Crystal; Space group; System; Method; Remark; Result
monoclinic PSb3Ti; Pm; -; PBEsol; -; "average DOS within approximately ±0.4 eV of the Fermi level 0.627 states/eV per atom; highest Γ-point phonon frequency of the simulation cell 335.8 1/cm"
BaCuTeO6; P312; (11-20) surface, 5.1 Å film; SG4; -; average DOS within approximately ±0.2 eV of the Fermi level 1.187 states/eV per atom
triclinic Al6As4GaP3; P-1; neutral Ga on the As site (next to 4 Al and 2 Ga), vs. pure elements, 28 atoms/cell; MACE-MPA-0 (machine-learned potential); -; defect formation enthalpy ΔHf 0.53 eV
tetragonal BeMgO4Zn2 (100); I-42m; t_film = 6.6 Å; BEEF-vdW; -; electron affinity χ 5.94 eV
Bi2InSb3Te9; P3m1; Pb substituting for Bi (site 1 of 2), 1 in 6; LDA; -; calculated HOMO-LUMO energy gap ΔEHL 0.000 eV
cubic B6Y; Pm-3m; Mg-on-Y substitution, 1 out of 8; HSE06; -; substitution energy 2.93 eV
tetragonal AlAs2B; P-4m2; -; r2SCAN; -; volume 18.0 Å³/atom
Sr2Cu4GaSn3; P-4m2; -; HSE06; -; average DOS within approximately ±0.4 eV of the Fermi level 0.363 states/eV per atom
hexagonal B3SnTa4; P63/mmc; -; HISS; -; average DOS within approximately ±0.4 eV of the Fermi level 0.187 states/eV per atom
rhombohedral Pb4SSe4Sn (11-20); R3m; t_film = 6.4 Å; TASK; -; valence band maximum below the vacuum level 4.38 eV
trigonal HgSeTe2Zn2; P3m1; Au-on-Zn substitution (site 2 of 4), 1 out of 12; HSE06; -; "calculated largest eigenvalue gap in the neighborhood of the Fermi level 0.373 eV; calculated HOMO-LUMO energy gap ΔEHL 0.000 eV"
tetragonal AgCuGe2La (100); I-4m2; t_film = 8.5 Å; SevenNet-0 (machine-learned potential); -; E_surf 0.91 J m-2
hexagonal CCrMo2N2 (11-20); P-6m2; t_film = 8.5 Å; mBEEF; -; WF 4.38 eV
Fe3AlInSi3; P-1; -; r2SCAN; -; volume 12.8 Å³/atom
monoclinic As3In5S3; Pm; neutral In vacancy (next to 3 As and 1 S), vs. pure elements, 33 atoms/cell; HSE06; doubtful: it includes the strain energy of another functional's geometry; defect formation enthalpy ΔHf 3.93 eV
orthorhombic HNaS; Pmc21; -; GW (G₀W₀@HSE06); -; median photon energy of the optical transitions 10.54 eV
hexagonal Ge3Zr5; P63/mcm; Sn-on-Ge substitution, 1 out of 12; HSE06; -; average DOS within approximately ±0.4 eV of the Fermi level 0.392 states/eV per atom
tetragonal La2MgY (110); P4mm; t_film = 5.2 Å; PBEsol; -; WF 3.11 eV
Mg2Rh3Si; Cmmm; -; PET-OMAD-S (machine-learned potential); -; volume 13.7 Å³/atom
Sr2Pb; Pnma; (001) surface, 20.2 Å film; r2SCAN; -; valence band maximum below the vacuum level 2.57 eV
tetragonal IrPt (001); I41/amd; t_film = 3.9 Å; LDA; -; WF 5.77 eV
tetragonal Cu2Ni5Ti (100); I4/mmm; t_film = 7.2 Å; PBEsol; -; average DOS within approximately ±0.2 eV of the Fermi level 0.793 states/eV per atom
rhombohedral Ni3Pt (11-20); R-3m; t_film = 3.9 Å; PBEsol; -; "mean distance to the closest neighbouring atom 2.370 angstrom; vertical distance between the film's topmost and bottommost nuclei 2.698 angstrom; smallest interatomic separation 2.214 angstrom"
monoclinic BaN3W (010); C2/m; t_film = 3.9 Å; PBEsol; -; valence band maximum below the vacuum level 3.00 eV